DFT results

GLLB-SC run on (100)-oriented t-hafnium(IV) oxide surface, 5.4 Å thick layer finished: computed smallest direct gap = 5.571 eV; vs measured: bulk HfO2 (phase not stated): smallest direct gap = 5.9 eV
PET-OMAD-S (machine-learned potential) run on In2Ga2As3Sb (space group No. 8) finished: bulk modulus = 53 GPa
r2SCAN run on SnSi5Ge5C (space group No. 6), Al_Si center (site 1 of 5), site fraction 1/10 finished: substitution energy = -1.17 eV
PBE run on HfTiV2Si8 (space group Cm) finished: mean distance from Ti to its 10 nearest neighbours = 2.701 Å, mean distance from Hf to its 10 nearest neighbours = 2.736 Å